Simulation summary

Ca3Cu2Al7 in C2/m, No. 12, (100) surface, 13.5 Å slab; DFT-r2SCAN; mean distance to the nearest neighbour 2.688 Å; distance between the film's outermost nuclei 11.97 Å; shortest distance between two atoms 2.397 Å
ScHfRuCo in F-43m, No. 216; DFT (LDA); density of states within about 0.4 eV of the Fermi level 0.491 states/eV per atom
Rh2AsBi in P21/c, neutral As vacancy, 32-atom cell; DFT-r2SCAN; mean outward shift of the defect site's first shell of neighbours 0.041 Å; largest shift of a host atom 0.163 Å
Cd5HgSe4Te2 in P3m1, No. 156, neutral Te vacancy (VTe) (next to 4 Cd), cell size N_atoms = 36; DFT-PBEsol; calculated gap between filled and empty levels 0.019 eV
CoPd2 in Immm, No. 71; DFT-r2SCAN; lattice constant a 2.705 Å; lattice constant b 3.751 Å; lattice constant c 8.228 Å; density 10.81 g/cm³; mean distance to the nearest neighbour 2.655 Å; shortest distance between two atoms 2.650 Å
Ca2Cu3InGa4 in P-4m2, No. 115; DFT-HSE06; density of states within about 0.4 eV of the Fermi level 0.344 states/eV per atom
K2VBr6 in Fm-3m, No. 225, (111) surface, 5.9 Å slab; HISS; net magnetic moment 0.1 μB per atom
Pt2Te in P63/mmc, No. 194, (0001) surface, 8.7 Å slab; DFT-r2SCAN; surface energy 2.0 J/m²
V3Cr5 in Cmmm, No. 65, neutral Cr vacancy (Vac_Cr) (site 3 of 3), cell size N_atoms = 32; DFT-r2SCAN; density of states within about 0.4 eV of the Fermi level 0.858 states/eV per atom
Ta2Se in P4/nmm, No. 129, substitutional W impurity at the Ta site (WTa) (14-fold site), on 1 of 16 sublattice sites; r2SCAN+D3(BJ); density of states within about 0.4 eV of the Fermi level 0.565 states/eV per atom
CrGaF4 in C2/c, No. 15; HISS; calculated widest gap near the Fermi level 2.844 eV; calculated gap between filled and empty levels 2.844 eV; largest spin moment on one atom 2.590 μB
Sc10Ga3Sb3 in P-62m, No. 189, neutral Sc on the Ga site (ScGa), cell size N_atoms = 32; DFT-PBEsol; density of states within about 0.4 eV of the Fermi level 0.929 states/eV per atom
Nb14WPt in Cmmm, neutral Nb vacancy (site 2 of 6), 32-atom cell, from the pure elements; PET-OMAD-S (machine-learned potential); formation energy 2.6 eV
Y2Pt4InAl, (10-10) film, around 8 angstroms thick, outermost platinum swapped out for cobalt; HISS; calculated band gap 0.0 eV
Cd3Zn2S2Te3 in Imm2, No. 44, (100) surface, 8.6 Å slab; DFT-r2SCAN; ionization potential 5.4 eV
Pb3S2Te in C2/c, (010) surface, 19.5 Å film; DFT-PBEsol; electron affinity 4.3 eV
TaNb2N3 in P-3m1, C substituting for N (site 4 of 4), 1 in 24; DFT-PBEsol; substitution energy 1.2 eV
RuRh2Co in P4/mmm, No. 123; DFT-PBEsol (remark: without LO-TO splitting); highest zone-center phonon frequency 255 cm⁻¹
MnRh2Al in Fm-3m, No. 225; DFT-r2SCAN; net magnetic moment 1.1 μB per atom
AsSBr in P21/m, No. 11; PET-OMAD-S+D3(BJ) (machine-learned potential); shear modulus (Hill average) 9.84 GPa; Young's modulus (Hill average) 26.46 GPa; Poisson's ratio (Hill average) 0.344
InCuFe2Se4 in I-42m; DFT-r2SCAN; largest spin moment on one atom 3.337 μB
Ti2RuSi2, (100) film, ~9 Å thick, indexed on the ordered crystal's axes, outermost Ti replaced by V; rev-vdW-DF2; work function 4.8 eV
TiMoAuAl in Pmmm; WC; density of states within about 0.4 eV of the Fermi level 0.652 states/eV per atom
Mg3ScNi4 in P4/mmm, neutral Mg vacancy (next to 5 Mg, 8 Ni and 1 Sc), 32-atom cell; DFT (LDA) (remark: doubtful: the average over energy may be far from the value at the Fermi level itself, and can even change the other way); density of states within about 0.4 eV of the Fermi level 0.541 states/eV per atom
CaPd2Sb in Pnma, No. 62, substitutional La impurity at the Ca site (LaCa), on 1 of 8 sublattice sites; DFT-r2SCAN; substitution energy -0.6 eV
MoTe2 (molybdenum ditelluride) in P63mc, No. 186, sheet, 2-layer; r2SCAN+rVV10; ionization potential 5.1 eV [expt.: MoTe2 (P63/mmc): ionisation energy = 4.9 eV ((0001) face, photoemission)]
ScSbSe2Te, neutral Te vacancy (VTe) (next to 3 Sb) in a sheet, 30-atom cell, μi = μi(pure element); MACE-MPA-0 (machine-learned potential); formation energy 1.3 eV
V5GaGe2 in C2/c, No. 15, neutral Ge on the vanadium site (Ge_V) (6-fold site), 32-atom cell, μi = μi(pure element); DFT-PBEsol; formation energy 1.6 eV
RuRh3Al4 in Pmmm, No. 47, neutral Al vacancy (VAl) (next to 6 Al, 6 Rh and 2 Ru), 32-atom cell, μi = μi(pure element); DFT-HSE06 (remark: doubtful: it includes the strain energy of another functional's geometry); formation energy 4.6 eV
CsKAgSb in P21/m, No. 11, neutral Sb vacancy (VSb), cell size N_atoms = 32; CAM-B3LYP; largest spin moment on one atom 0.039 μB
ScZrCoGe2 in C2/m, No. 12; PET-OMat-S (machine-learned potential); formation energy -0.7 eV per atom
Hf2MoPtSi2 in Pmc21, No. 26; MACE-MPA-0 (machine-learned potential); bulk modulus 186 GPa